wz-AlN with Sc on 16.7% of all cation sites, added plane by plane to adjacent (0001) layers, σ = 0, Al₄₀Sc₈N₄₈ supercell | DFT-HSE06 | static permittivity perpendicular to c (at fixed strain) 8.65 | static permittivity along c (at fixed strain) 9.96
In-doped wurtzite Al₀.₆₇Sc₀.₃₃N with In on 8.33% of cation sites, 0 GPa, Al₂₈Sc₁₆In₄N₄₈ quasirandom supercell, single configuration | DFT (LDA) | static permittivity perpendicular to c (at fixed strain) 10.09 | static permittivity along c (at fixed strain) 13.71
wurtzite GaN with Zn on 33.3% of the cation sites and Nb on 16.7% of the cation sites, stress-free, one quasi-random Ga24Zn16Nb8N48 cell | DFT (LDA) (remark: not checked against measurements) | static permittivity perpendicular to c (at fixed strain) 12.75 | static permittivity along c (at fixed strain) 16.35
Lu-doped wurtzite Al₀.₆₇Sc₀.₃₃N with Lu on 4.17% of cation sites, 0 GPa, Al₃₀Sc₁₆Lu₂N₄₈ quasirandom supercell, single configuration | DFT (LDA) | static permittivity perpendicular to c (at fixed strain) 9.99 | static permittivity along c (at fixed strain) 14.37
wurtzite AlN with 4.17% Sr and 4.17% Ti on the cation sublattice, 0 GPa, Al₄₄Sr₂Ti₂N₄₈ quasirandom supercell, single configuration | r²SCAN+rVV10 | static permittivity perpendicular to c (at fixed strain) 8.49 | static permittivity along c (at fixed strain) 10.78
wurtzite AlN with 8.33% Li and 8.33% Ta on the cation sublattice, 0 GPa, Al₄₀Li₄Ta₄N₄₈ quasirandom supercell, single configuration | DFT-r2SCAN | static permittivity perpendicular to c (at fixed strain) 8.95 | static permittivity along c (at fixed strain) 13.39
B-doped wurtzite AlN with B on 16.7% of cation sites, (0001) epitaxial film, -2% biaxial strain, alloy modeled by one Al₄₀B₈N₄₈ SQS | DFT-r2SCAN (remark: not checked against measurements) | static permittivity perpendicular to c (at fixed strain) 8.09 | static permittivity along c (at fixed strain) 12.15
Sc-doped wurtzite AlN with Sc on 8.33% of cation sites, (0001) epitaxial film, -3% biaxial strain, alloy modeled by one Al₄₄Sc₄N₄₈ SQS | DFT-PBEsol (remark: not checked against measurements) | static permittivity perpendicular to c (at fixed strain) 8.36 | static permittivity along c (at fixed strain) 9.84
In-doped wurtzite Al₀.₆₇Sc₀.₃₃N with In on 4.17% of cation sites, 0 GPa, Al₃₀Sc₁₆In₂N₄₈ quasirandom supercell, single configuration | r²SCAN+rVV10 | static permittivity perpendicular to c (at fixed strain) 9.55 | static permittivity along c (at fixed strain) 13.03
wurtzite GaN with 16.7% Be and 16.7% Si on the cation sublattice, 0 GPa, Ga₃₂Be₈Si₈N₄₈ quasirandom supercell, single configuration | r²SCAN+rVV10 (remark: not checked against measurements) | static permittivity perpendicular to c (at fixed strain) 9.94 | static permittivity along c (at fixed strain) 10.83
hafnium-doped wurtzite AlN (6.25% of the cation sites) with 2.08% compensating cation vacancies, 0 GPa, Al₄₄Hf₃N₄₈ quasirandom supercell, single configuration | DFT-r2SCAN | static permittivity perpendicular to c (at fixed strain) 8.27 | static permittivity along c (at fixed strain) 10.02
wurtzite Al0.83Sc0.17N with Gd on 8.33% of the cation sites, stress-free, one quasi-random Al36Sc8Gd4N48 cell | DFT-HSE06 | static permittivity perpendicular to c (at fixed strain) 9.22 | static permittivity along c (at fixed strain) 12.10
wurtzite AlN with Zn on 8.33% of the cation sites and Si on 8.33% of the cation sites, (0001) film at -2% biaxial strain, one quasi-random Al40Zn4Si4N48 cell | r²SCAN+rVV10 (remark: not checked against measurements) | static permittivity perpendicular to c (at fixed strain) 7.82 | static permittivity along c (at fixed strain) 9.20
wurtzite GaN with 8.33% Zn and 8.33% Ti on the cation sublattice, (0001) epitaxial film, -2% biaxial strain, alloy modeled by one Ga₄₀Zn₄Ti₄N₄₈ SQS | DFT (LDA) (remark: not checked against measurements) | static permittivity perpendicular to c (at fixed strain) 10.24 | static permittivity along c (at fixed strain) 12.12
boron-doped wurtzite AlN, 8.33% of cation sites, column-ordered along the c direction, σ = 0, Al₄₄B₄N₄₈ supercell | DFT-HSE06 | static permittivity perpendicular to c (at fixed strain) 8.03 | static permittivity along c (at fixed strain) 9.38
wurtzite AlN with 25% Zn and 25% Sn on the cation sublattice, 0 GPa, Al₂₄Zn₁₂Sn₁₂N₄₈ quasirandom supercell, single configuration | DFT-PBEsol (remark: the gap is narrow, which makes responses unsure) | static permittivity perpendicular to c (at fixed strain) 11.18 | static permittivity along c (at fixed strain) 12.85
wurtzite AlN with Gd on 8.33% of the cation sites, (0001) film at 0% biaxial strain, one quasi-random Al44Gd4N48 cell | DFT-r2SCAN (remark: not checked against measurements) | static permittivity perpendicular to c (at fixed strain) 8.59 | static permittivity along c (at fixed strain) 10.33
wurtzite AlN with 16.7% In and 16.7% Y on the cation sublattice, 0 GPa, Al₃₂In₈Y₈N₄₈ quasirandom supercell, single configuration | r²SCAN+rVV10 | static permittivity perpendicular to c (at fixed strain) 9.74 | static permittivity along c (at fixed strain) 11.72
wurtzite GaN with 16.7% Mg and 16.7% Hf on the cation sublattice, (0001) epitaxial film, -2% biaxial strain, alloy modeled by one Ga₃₂Mg₈Hf₈N₄₈ SQS | r²SCAN+rVV10 (remark: not checked against measurements) | static permittivity perpendicular to c (at fixed strain) 9.82 | static permittivity along c (at fixed strain) 11.44
wurtzite Ga0.75Sc0.25N with In on 16.7% of the cation sites, stress-free, one quasi-random Ga28Sc12In8N48 cell | DFT-HSE06 (remark: not checked against measurements) | static permittivity perpendicular to c (at fixed strain) 10.34 | static permittivity along c (at fixed strain) 12.32
Ga-doped wurtzite Al₀.₇₅Sc₀.₂₅N with Ga on 33.3% of cation sites, 0 GPa, Al₂₀Ga₁₆Sc₁₂N₄₈ quasirandom supercell, single configuration | DFT-HSE06 | static permittivity perpendicular to c (at fixed strain) 9.41 | static permittivity along c (at fixed strain) 11.82
wurtzite AlN with 8.33% Mg and 8.33% Si on the cation sublattice, (0001) epitaxial film, 0% biaxial strain, alloy modeled by one Al₄₀Mg₄Si₄N₄₈ SQS | DFT-r2SCAN (remark: not checked against measurements) | static permittivity perpendicular to c (at fixed strain) 7.96 | static permittivity along c (at fixed strain) 9.34
wurtzite GaN with 12.5% Li and 25% Ti on the cation sublattice, 0 GPa, Ga₃₀Ti₁₂Li₆N₄₈ quasirandom supercell, single configuration | DFT (LDA) (remark: not checked against measurements) | static permittivity perpendicular to c (at fixed strain) 11.91 | static permittivity along c (at fixed strain) 16.62
wurtzite GaN with 16.7% Mg and 16.7% Ti on the cation sublattice, (0001) epitaxial film, -2% biaxial strain, alloy modeled by one Ga₃₂Mg₈Ti₈N₄₈ SQS | r²SCAN+rVV10 (remark: not checked against measurements) | static permittivity perpendicular to c (at fixed strain) 10.37 | static permittivity along c (at fixed strain) 11.88